* α-cristobalite SiO2(101) with 4.9 single silanols per nm², reaction O-AlMeCl* + OH → O-AlCl(OH)* + Me (ligand's substitution by a radical; following O-H* + AlMe2Cl → O-AlMeCl* + CH4; the grafted Al is bonded to one O and one OH of the surface), 1.63 nm² cell: ωB97M-V//r²SCAN+rVV10 with a CCSD(T) cluster correction (remark: not checked against measurements; a barrierless path may exist; the saddle may be that of another motion) transition-state energy (relative to the separated reactants) -1.20 eV, reverse barrier (from the adsorbed products) 0.88 eV
* As₂Se₃ with an amorphous structure, reaction As-Se + HCl → As-Cl + H-Se of one molecule with one As-Se bond, for one representative 2.42 Å As–Se bond, attacked As coordinated by 3 Se, leaving Se by 2 As, As–Se–As angle 100°: r²SCAN on r²SCAN+rVV10 geometries (remark: barely checked against measurements; a learned potential made the glass; probably about 0.2 eV too low, to judge by coupled cluster on molecules; a higher saddle may lie on the way) transition-state energy (relative to the free gas and the empty glass) 1.50 eV, activation barrier (from the molecule's lowest state beside the bond) 0.42 eV
* Hf₂Si₂O₅N₂ with an amorphous structure, reaction Hf-O + HCl → Hf-Cl + H-O of one molecule with one Hf-O bond, at one 2.02 Å bond picked for a low transition state, with the attacked Hf bonded to 3 O and 2 N, and the leaving O to 1 Si and 1 Hf at an angle of 104° to the bond: r²SCAN on r²SCAN+rVV10 geometries (remark: barely checked against measurements; a learned potential made the glass; probably about 0.2 eV too low, to judge by coupled cluster on molecules; the search is unsure in glasses with a metal; the attacked bond doesn't fully break) transition-state energy (relative to the free gas and the empty glass) 0.58 eV, activation barrier (from the molecule's lowest state beside the bond) 0.08 eV